Calculated properties

According to ωB97M-V//ωB97X-D3(BJ), the gas-phase electron-impact dissociative ionization e + BH<sub>2</sub>(CF<sub>3</sub>) → BH(CF<sub>3</sub>)⁺ + H + 2e (remark: not checked against measurements) has a thermochemical threshold at 0 K of 13.37 eV.

According to ωB97M-V//ωB97X-D3(BJ), the gas-phase dissociative ionization e⁻ + ZnEt(nPr) → Zn(nPr)⁺ + C2H5 + 2 e⁻ (remark: not checked against measurements) has a thermochemical threshold at 0 K of 9.67 eV.

At the PBE0-D3(BJ)//ωB97X-D3(BJ) level, the gas-phase dissociative electron attachment e⁻ + Si(OMe)2(OtBu) → Si(OMe)(OtBu) + OCH3⁻ (remark: not checked against measurements) shows a thermochemical threshold at 0 K of 1.43 eV.

At the B2GP-PLYP-D3(BJ)//ωB97X-D3(BJ) level, the gas-phase ion-pair formation e⁻ + HfCpF → HfCp⁺ + F⁻ + e⁻ (remark: not checked against measurements; a ground state's spin is unsure) shows a thermochemical threshold at 0 K of 9.53 eV.

According to r2SCAN-D4//ωB97X-D3(BJ), the gas-phase dissociative ionization e⁻ + TaMeCl → TaCl⁺ + CH3 + 2 e⁻ (remark: not checked against measurements; a ground state's spin is unsure) has a thermochemical threshold at 0 K of 10.36 eV.

At the B2GP-PLYP-D3(BJ)//ωB97X-D3(BJ) level, dissociative ionization of gaseous MoCl<sub>4</sub> into MoCl<sub>3</sub> + Cl⁺ + 2 e⁻ by electron impact (remark: not checked against measurements) shows a thermochemical threshold at 0 K of 16.37 eV.

According to PBE0-D3(BJ)//ωB97X-D3(BJ), gas-phase negative ion formation via e⁻ + IrHCl3 → IrCl3 + H⁻ (remark: not checked against measurements) has a thermochemical threshold at 0 K of 2.01 eV.

At the r2SCAN-D4//ωB97X-D3(BJ) level, the gas-phase dissociative electron attachment e⁻ + ZnEtPh → ZnEt⁻ + Ph (remark: not checked against measurements) shows a thermochemical threshold at 0 K of 2.54 eV.

At the ωB97M-V//ωB97X-D3(BJ) level, the gas-phase dissociative electron attachment e⁻ + BMe2(OSiH3) → BMe2⁻ + SiH3O (remark: not checked against measurements) shows a thermochemical threshold at 0 K of 6.39 eV.

According to B2GP-PLYP-D3(BJ)//ωB97X-D3(BJ), the ionizing electron–Rh(PF<sub>3</sub>) collision yielding PF<sub>3</sub>⁺ + Rh + 2e in the gas phase (remark: not checked against measurements; a ground state's spin is unsure; an atom's spin-orbit lowering may be too small) has a thermochemical threshold at 0 K of 13.64 eV.

At the PBE0-D3(BJ)//ωB97X-D3(BJ) level, the gas-phase dissociative ionization e⁻ + CH3CHFCH3 → CH3CFCH3⁺ + H + 2 e⁻ (parent molecule: 2-fluoropropane) shows a thermochemical threshold at 0 K of 11.03 eV.

According to B2GP-PLYP-D3(BJ)//ωB97X-D3(BJ), the gas-phase dissociative electron attachment e⁻ + Zr(OEt) → Zr⁻ + OEt (remark: not checked against measurements; spin-contaminated; an atom's spin-orbit lowering may be too small; a structure keeps a stray imaginary mode) has a thermochemical threshold at 0 K of 4.64 eV.

According to ωB97M-V//ωB97X-D3(BJ), the gas-phase ion-pair formation e⁻ + IrO2 → IrO⁺ + O⁻ + e⁻ (remark: not checked against measurements; unsure, as CCSD(T) disagrees; includes a large, rough spin-orbit shift) has a thermochemical threshold at 0 K of 13.12 eV.

At the B2GP-PLYP-D3(BJ)//ωB97X-D3(BJ) level, the gas-phase dissociative ionization e⁻ + SiCl2(OSiMe3) → SiCl2⁺ + OSiMe3 + 2 e⁻ (remark: not checked against measurements) shows a thermochemical threshold at 0 K of 13.52 eV.

At the PBE0-D3(BJ)//ωB97X-D3(BJ) level, the gas-phase DI process e⁻ + IrI(CO)<sub>2</sub> → 2e⁻ + IrI(CO)⁺ + CO (remark: not checked against measurements) shows a thermochemical threshold at 0 K of 11.30 eV.

At the B2GP-PLYP-D3(BJ)//ωB97X-D3(BJ) level, the gas-phase dissociative electron attachment e⁻ + RhCp(CO)(PF3) → Rh(CO)(PF3)⁻ + Cp (remark: not checked against measurements) shows a thermochemical threshold at 0 K of 1.51 eV.